Simulation summary

When W substituting for Zr in Zr2VFe3 in R-3m (1 in 8) is calculated with PBEsol+DMFT, the largest lasting magnetic moment of any d shell in the paramagnetic regime is 0.811 Bohr magnetons and the largest unscreened (instantaneous) d-shell local moment is 1.987 Bohr magnetons. When Cu3Pt(0001) surface in P63/mmc (10.6 Å film) is calculated with GGA-PBEsol, the E_surf is 1.7 J/m2. We ran MACE-MPA-0 (machine-learned potential) on a neutral Sn vacancy defect in Sn2SrTe3 in P-3m1 (24-atom cell, from the pure elements) and found that its formation enthalpy is 0.9 eV. We ran HSE on V substituting for Cr in K2Cr2O7 in C2/c (1 in 8) and found that its substitutional energy is -1.3 eV.